DFT results

| formula | symmetry | method | result |
|---|---|---|---|
| BaIrB | Cmce | r2SCAN | states at the Fermi level per eV per atom of its element (Ba 5d) 0.42; states at the Fermi level per eV per atom of its element (Ir 5d) 0.19; states at the Fermi level per eV per atom of its element (B 2p) 0.27 |
| HfTiP2 | P63mc | r2SCAN | states at the Fermi level per eV per atom of its element (Hf 5d) 0.39; states at the Fermi level per eV per atom of its element (Ti 3d) 0.80; states at the Fermi level per eV per atom of its element (P 3p) 0.041 |
| rhombohedral Cs2AlU3O12 | R-3m | r2SCAN | states at the Fermi level per eV per atom of its element (Al 3p) 0.004; states at the Fermi level per eV per atom of its element (U 6d) 0.010; states at the Fermi level per eV per atom of its element (U 5f) 0.26; states at the Fermi level per eV per atom of its element (O 2p) 0.53 |
| Ba3Al2Si3 | Cmcm | r2SCAN | states at the Fermi level per eV per atom of its element (Ba 5d) 0.21; states at the Fermi level per eV per atom of its element (Al 3p) 0.065; states at the Fermi level per eV per atom of its element (Si 3p) 0.18 |
| monoclinic Hf2PtAu6 | C2/m | r2SCAN | states at the Fermi level per eV per atom of its element (Hf 5d) 0.69; states at the Fermi level per eV per atom of its element (Pt 5d) 0.19; states at the Fermi level per eV per atom of its element (Au 5d) 0.084 |
| MgPt6Sb | P4/mmm | r2SCAN | states at the Fermi level per eV per atom of its element (Pt 5d) 0.62; states at the Fermi level per eV per atom of its element (Sb 5s) 0.001; states at the Fermi level per eV per atom of its element (Sb 5p) 0.055 |
| monoclinic La2Mn2C3 | C2/m | r2SCAN | states at the Fermi level per eV per atom of its element (La 5d) 0.36; states at the Fermi level per eV per atom of its element (La 4f) 0.082; states at the Fermi level per eV per atom of its element (Mn 3d) 0.75; states at the Fermi level per eV per atom of its element (C 2p) 0.17 |
| cubic Y4RhGa12 | Im-3m | r2SCAN | states at the Fermi level per eV per atom of its element (Y 4d) 0.35; states at the Fermi level per eV per atom of its element (Rh 4d) 0.29; states at the Fermi level per eV per atom of its element (Ga 4s) 0.048; states at the Fermi level per eV per atom of its element (Ga 4p) 0.19 |
| Ba3Ag3Au | C2/m | r2SCAN | states at the Fermi level per eV per atom of its element (Ba 5d) 0.91; states at the Fermi level per eV per atom of its element (Ag 4d) 0.028; states at the Fermi level per eV per atom of its element (Au 5d) 0.048 |
| Ho5PdSb2 | Pnma | r2SCAN+rVV10 | states at the Fermi level per eV per atom of its element (Ho 5d) 0.67; states at the Fermi level per eV per atom of its element (Pd 4d) 0.12; states at the Fermi level per eV per atom of its element (Sb 5s) 0.007; states at the Fermi level per eV per atom of its element (Sb 5p) 0.076 |
| orthorhombic Ba7Al4Si9 | Fmm2 | r2SCAN | states at the Fermi level per eV per atom of its element (Ba 5d) 0.48; states at the Fermi level per eV per atom of its element (Al 3p) 0.18; states at the Fermi level per eV per atom of its element (Si 3p) 0.17 |
| tetragonal Ca2Pt3InAl4 | P-4m2 | r2SCAN | states at the Fermi level per eV per atom of its element (Ca 3d) 0.43; states at the Fermi level per eV per atom of its element (Pt 5d) 0.25; states at the Fermi level per eV per atom of its element (In 5s) 0.044; states at the Fermi level per eV per atom of its element (In 5p) 0.27; states at the Fermi level per eV per atom of its element (Al 3p) 0.49 |
| cubic CuSeS | P2_13 | r2SCAN | states at the Fermi level per eV per atom of its element (Cu 3d) 0.49; states at the Fermi level per eV per atom of its element (Se 4p) 0.60; states at the Fermi level per eV per atom of its element (S 3p) 0.44 |
| orthorhombic CaNi5Ga2 | Immm | r2SCAN | states at the Fermi level per eV per atom of its element (Ca 3d) 0.19; states at the Fermi level per eV per atom of its element (Ni 3d) 0.43; states at the Fermi level per eV per atom of its element (Ga 4s) 0.058; states at the Fermi level per eV per atom of its element (Ga 4p) 0.24 |
| monoclinic ScMg2Ag8 | C2/m | r2SCAN | states at the Fermi level per eV per atom of its element (Sc 3d) 0.88; states at the Fermi level per eV per atom of its element (Ag 4d) 0.034 |
| orthorhombic Y2Co2Ga | Cmmm | r2SCAN | states at the Fermi level per eV per atom of its element (Y 4d) 0.36; states at the Fermi level per eV per atom of its element (Co 3d) 0.28; states at the Fermi level per eV per atom of its element (Ga 4s) 0.021; states at the Fermi level per eV per atom of its element (Ga 4p) 0.47 |
| tetragonal BaZn2GaAl | I-4m2 | r2SCAN | states at the Fermi level per eV per atom of its element (Ba 5d) 0.62; states at the Fermi level per eV per atom of its element (Zn 3d) 0.012; states at the Fermi level per eV per atom of its element (Ga 4s) 0.051; states at the Fermi level per eV per atom of its element (Ga 4p) 0.43; states at the Fermi level per eV per atom of its element (Al 3p) 0.44 |
| rhombohedral Ca4Au2Ge | R-3m | r2SCAN | states at the Fermi level per eV per atom of its element (Ca 3d) 0.25; states at the Fermi level per eV per atom of its element (Au 5d) 0.032; states at the Fermi level per eV per atom of its element (Ge 4s) 0.029; states at the Fermi level per eV per atom of its element (Ge 4p) 0.22 |
| MnPt3Cu | Cmcm | r2SCAN | states at the Fermi level per eV per atom of its element (Mn 3d) 0.29; states at the Fermi level per eV per atom of its element (Pt 5d) 0.47; states at the Fermi level per eV per atom of its element (Cu 3d) 0.19 |
| tetragonal CaAg6Sn2 | P4/mmm | r2SCAN | states at the Fermi level per eV per atom of its element (Ca 3d) 0.26; states at the Fermi level per eV per atom of its element (Ag 4d) 0.042; states at the Fermi level per eV per atom of its element (Sn 5s) 0.069; states at the Fermi level per eV per atom of its element (Sn 5p) 0.39 |
| rhombohedral Sc8AsP3Te3 | R-3m | r2SCAN | states at the Fermi level per eV per atom of its element (Sc 3d) 0.81; states at the Fermi level per eV per atom of its element (As 4s) 0.003; states at the Fermi level per eV per atom of its element (As 4p) 0.031; states at the Fermi level per eV per atom of its element (P 3p) 0.050; states at the Fermi level per eV per atom of its element (Te 5s) 0.003; states at the Fermi level per eV per atom of its element (Te 5p) 0.080 |
| tetragonal YNiAuSi2 | I-4m2 | r2SCAN | states at the Fermi level per eV per atom of its element (Y 4d) 0.44; states at the Fermi level per eV per atom of its element (Ni 3d) 0.55; states at the Fermi level per eV per atom of its element (Au 5d) 0.10; states at the Fermi level per eV per atom of its element (Si 3p) 0.22 |
| Ba2AgAuAs2 | P-6m2 | r2SCAN+rVV10 | states at the Fermi level per eV per atom of its element (Ba 5d) 0.005; states at the Fermi level per eV per atom of its element (Ag 4d) 0.005; states at the Fermi level per eV per atom of its element (Au 5d) 0.011; states at the Fermi level per eV per atom of its element (As 4s) 0.001; states at the Fermi level per eV per atom of its element (As 4p) 0.031 |
| orthorhombic La4YSc | Cmmm | r2SCAN | states at the Fermi level per eV per atom of its element (La 5d) 0.98; states at the Fermi level per eV per atom of its element (La 4f) 0.11; states at the Fermi level per eV per atom of its element (Y 4d) 0.84; states at the Fermi level per eV per atom of its element (Sc 3d) 0.89 |
| full-Heusler Rh2FeSn | Fm-3m | r2SCAN | states at the Fermi level per eV per atom of its element (Rh 4d) 0.53; states at the Fermi level per eV per atom of its element (Fe 3d) 0.70; states at the Fermi level per eV per atom of its element (Sn 5s) 0.011; states at the Fermi level per eV per atom of its element (Sn 5p) 0.20 |
| monoclinic ScAuSb2 | Cm | r2SCAN | states at the Fermi level per eV per atom of its element (Sc 3d) 0.40; states at the Fermi level per eV per atom of its element (Au 5d) 0.094; states at the Fermi level per eV per atom of its element (Sb 5s) 0.014; states at the Fermi level per eV per atom of its element (Sb 5p) 0.35 |
| CaMgInSn | Pmmm | r2SCAN | states at the Fermi level per eV per atom of its element (Ca 3d) 0.32; states at the Fermi level per eV per atom of its element (In 5s) 0.097; states at the Fermi level per eV per atom of its element (In 5p) 0.36; states at the Fermi level per eV per atom of its element (Sn 5s) 0.051; states at the Fermi level per eV per atom of its element (Sn 5p) 0.31 |
| triclinic MgIn3Bi | P-1 | r2SCAN+rVV10 | states at the Fermi level per eV per atom of its element (In 5s) 0.12; states at the Fermi level per eV per atom of its element (In 5p) 0.31; states at the Fermi level per eV per atom of its element (Bi 6s) 0.041; states at the Fermi level per eV per atom of its element (Bi 6p) 0.44 |
| tetragonal Ti6MoPd | I4/mmm | r2SCAN | states at the Fermi level per eV per atom of its element (Ti 3d) 1.10; states at the Fermi level per eV per atom of its element (Mo 4d) 0.60; states at the Fermi level per eV per atom of its element (Pd 4d) 0.25 |
| Zr2Ti5Ni2Al | P4/mbm | r2SCAN | states at the Fermi level per eV per atom of its element (Zr 4d) 1.01; states at the Fermi level per eV per atom of its element (Ti 3d) 0.92; states at the Fermi level per eV per atom of its element (Ni 3d) 0.27; states at the Fermi level per eV per atom of its element (Al 3p) 0.32 |
| monoclinic La3Cu4In2 | C2/m | r2SCAN | states at the Fermi level per eV per atom of its element (La 5d) 1.05; states at the Fermi level per eV per atom of its element (La 4f) 0.10; states at the Fermi level per eV per atom of its element (Cu 3d) 0.087; states at the Fermi level per eV per atom of its element (In 5s) 0.035; states at the Fermi level per eV per atom of its element (In 5p) 0.62 |
| FrYbCuS3 | Cmcm | r2SCAN+rVV10 | states at the Fermi level per eV per atom of its element (Yb 5d) 0.051; states at the Fermi level per eV per atom of its element (Yb 4f) 0.72; states at the Fermi level per eV per atom of its element (Cu 3d) 0.55; states at the Fermi level per eV per atom of its element (S 3p) 0.53 |